Calculations on FeCoB2 (iron cobalt boride) [Amm2] with LDA (remark: doubtful) yield a volume of 7 Å³ per atom.